Simulation summary

Crystal, Case, Functional, Remark, Hf 4f7/2 binding energy shift relative to the substrate peak [eV]
clean monoclinic HfO₂(001) slab, "surface Hf atom (bonded to 5 O, and to 2 F of the adsorbate; 1.2 Å below the adsorbate-free surface's top heavy atom) beside reacted WF6 (split into F5OW (with O from the slab, on Hf) and F (on Hf)), coverage = 0.95/nm2", PBEsol ΔSCF on r2SCAN+rVV10 geometries, "its lab check passed, but had no case like this; the surface is metastable, as it has a lower form; other products may be lower; less sure for a transition metal in a compound", 0.48